First-principles data

wurtzite AlN (space group P63mc), Be on Al's site, charge 0, spin 1/2, about C3v symmetry, nucleus: Al with 4 N at 1.89 to 1.90 Å, 2.83 Å from the atom with the most spin
functional: HSE
quadrupole coupling eQVzz/h of ²⁷Al: 1.52 MHz
field-gradient asymmetry η: 0.00
net spin on the atom (in its Voronoi cell): -0.003 electrons
net s spin on the atom (in its PAW sphere): 0.001 electrons
net p spin on the atom (in its PAW sphere): -0.002 electrons
net d spin on the atom (in its PAW sphere): -0.001 electrons

sapphire (alumina), Ca–Zr complex (Ca_Al–Zr_Al), charge -1, spin 1/2, about C3 symmetry, nucleus: Al with 6 O at 1.84 to 2.01 Å, 3.53 Å from the atom with the most spin, mean of 3 alike
functional: r2SCAN on HSE06 geometries
quadrupole coupling eQVzz/h of ²⁷Al: -4.63 MHz
net spin on the atom (in its Voronoi cell): 0.001 electrons